{"formula": "RhIr2Zn5", "sg": "I4/mmm", "xc": "r2SCAN", "intraband plasma frequency [eV]": 4.73, "rms Fermi velocity ⟨v_F²⟩^(1/2) [×10⁵ m/s]": 6.50, "ρ0λ product [×10⁻¹⁶ Ω m²]": 14.8, "minimum plasma frequency [eV]": 3.85, "Drude plasma energy (maximum over directions) [eV]": 5.12, "product of resistivity and electron mean free path along the most favourable axis [×10⁻¹⁶ Ω m²]": 12.9}